When Pd4Au (#12) is calculated with DFT-r2SCAN, the mean bond length between the Pd site and its 12 nearest neighbours is 2.789 angstrom.
When FeCo3Pd2 (P2/m) is calculated with DFT-PBEsol, the mean bond length between the Pd site and its 12 nearest neighbours is 2.614 angstrom.